DFT results

Compound	Space group	System	Theory	Remark	Result
gaseous RhC22H38N4 in the saturated vapor over solid Rh2(C11H19N2)4 (C11H19N2 has SMILES CC(C)(C)c1cc(C(C)(C)C)[n-]n1)	-	molecular crystal in the C2/c structure, primitive cell of 2 formula units	r2SCAN+rVV10//rev-vdW-DF2	the same calculation in rev-vdW-DF2 missed its lab check on differences between like compounds; melting and decomposition are ignored	mole fraction (at the temperature where the vapor pressure is 1 Torr) 1.6e-09
wurtzite AlN	P63mc	Pd on Al's site, charge +2, spin 1/2, about Cs symmetry, nucleus: Pd with 4 N at 1.96 to 2.00 Å, part of the defect and with the most spin	HSE06	-	net spin on the atom (in its Voronoi cell) 0.333 electrons; net s spin on the atom (in its PAW sphere) -0.002 electrons; net p spin on the atom (in its PAW sphere) 0.030 electrons; net d spin on the atom (in its PAW sphere) 0.273 electrons; net f spin on the atom (in its PAW sphere) 0.001 electrons
amorphous Ga-Zn oxide (Ga:Zn = 1:1)	-	Zn atom (bonded to 3 O and 1 H; to 3 O without the defect; 1.64 Å from the defect) at interstitial H (charge -1; as H on metal; nearest metals Zn at 1.6 Å, Zn at 1.6 Å, Ga at 2.7 Å, Ga at 3.0 Å and Ga at 3.4 Å)	LAK on r2SCAN geometries	such values missed their lab check; a learned potential made the glass; usually not the lowest form at this charge; includes a lasting rearrangement of the glass	quadrupole coupling C_Q of ⁶⁷Zn -23.6 MHz
Ga_Si in Ti5Si3(0001) (top surface layer, Si/Ti-terminated)	-	-	r2SCAN+rVV10 on rescaled rev-vdW-DF2 geometries	the same calculation in rev-vdW-DF2 missed its lab check on pure metals; the slab may have a lower magnetic state	substitution energy (Ga taken from gaseous GaH3 minus 3/2 H2, Si returned to solid Si) -0.81 eV; segregation energy (from the like site 5.1 Å deep, negative if this site is favored) -0.07 eV
adsorbate-free Mo(110)	-	band of the antisymmetric deformation of CH3 bonded to Al and Mo (mixed with the antisymmetric deformation of CH3 bonded to Al; the higher in wavenumber of 2 such; one mode per cell) at the reacting site after the step AlMe3 → AlMe2* + Me*, supercell cross-section 1.1 nm²	r2SCAN+rVV10	the product may have lower forms	share of the named motion in the band 50 %
glassy GeSe	-	reaction Ge-Ge + H2 → Ge-H + H-Ge of one molecule with one Ge-Ge bond, at one 2.52 Å bond picked as typical, with the attacked Ge bonded to 4 Ge, and the leaving Ge to 2 Se and 2 Ge at angles of 85°, 114° and 120° to the bond	r2SCAN+rVV10	barely checked against measurements; a learned potential made the glass; other bonds change too; probably about 0.2 eV too low, to judge by coupled cluster on molecules; the highest of 3 saddles	transition-state energy (relative to the free gas and the empty glass) 1.37 eV; activation barrier (from the molecule's lowest state beside the bond) 1.21 eV
monoclinic HfO2	P2_1/c, #14	zirconium-oxygen pair (Zr_Hf–O_i), charge -1, spin 1/2, about C1 symmetry, nucleus: O with 2 O at 2.03 to 2.31 Å, 2 Hf at 2.10 to 2.18 Å and 1 Zr at 2.35 Å, part of the defect and with the most spin	HSE06	this charge is never the stable one	net p spin on the atom (in its PAW sphere) 0.512 electrons
alpha-cristobalite SiO2 (101) surface, single silanol coverage 4.9 /nm²	-	reaction O-Mg(C5H5)* + O3 → O-Mg(C5H5O3)* (oxidant's insertion; following O-H* + MgCp2 → O-Mg(C5H5)* + CpH; the grafted Mg is bonded to one O and one OH of the surface), periodic surface cell, 1.63 nm²	r2SCAN+rVV10	not checked against measurements; a barrierless path may exist; a higher saddle may lie on the way; a spin crossing wasn't calculated; its electronic state is in doubt; one determinant describes ozone poorly; other bonds change too; the saddle covers only part of the step; the saddle may be that of another motion	reverse barrier (from an intermediate) 1.25 eV; overall barrier (largest rise from any state to a later one) 0.16 eV
polar orthorhombic Hf0.5Zr0.5O2 with Sn substituting for 6.25% of the cations	-	one Hf15Zr15Sn2O64 quasi-random supercell as a single-domain (111) film, equibiaxial strain of +2%, Voigt axes set with 1 on the long axis and 3 on the polarization vector counted from the fluorite structure	r2SCAN+rVV10	not checked against measurements	piezoelectric constant d33,f of a clamped film (along its normal) -2.10 pm/V
a shorted capacitor of polar (Pca21) Hf0.5Zr0.5O2 (001) between Si-ended CoSi2(001) electrodes	-	8 cation planes thick, ordered alloy, fluorite-type CoSi2 strained to fit the film, abrupt single-domain model, polarization counted from cubic fluorite, with 1 O added for each outermost cation at its top interface, polarized toward the top interface, planes counted from the interface that the polarization points away from	r2SCAN+rVV10	not checked against measurements; the electrode is strained by up to 5.1%; an electrode reconstructed	out-of-plane polar cation-anion offset in cation plane 2 0.27 Å; out-of-plane polar cation-anion offset in cation plane 3 0.28 Å; out-of-plane polar cation-anion offset in cation plane 4 0.28 Å; out-of-plane polar cation-anion offset in cation plane 5 0.28 Å; out-of-plane polar cation-anion offset in cation plane 6 0.27 Å; out-of-plane polar cation-anion offset in cation plane 7 0.27 Å
ZrF4 bulk phase	C2/c	etch reaction ZrF4(s) + en(g) → ZrF4(en)(g) (en = ethylenediamine)	rev-vdW-DF2//r2SCAN+rVV10	only r2SCAN+rVV10 has a lab check's verdict	overall reaction energy per atom removed 0.20 eV
pristine InAs(110)	-	surface As atom (bonded to 3 In, and to Hf of the adsorbate; 0.4 Å below the adsorbate-free surface's top heavy atom) beside the adsorbed product of the step HfCl4 → HfCl3* + Cl*, adsorbate coverage of 0.64 per nm²	HSE06 ΔSCF on r2SCAN+rVV10 geometries	its lab check passed, but had no case like this; the product may have lower forms	core-level As 3d5/2 binding-energy shift (relative to the substrate's own line) 0.27 eV